We ran r²SCAN on a (10-10)-oriented surface of ScTaN2 (space group No. 194) and found that its E_vac − EF is 3.36 eV.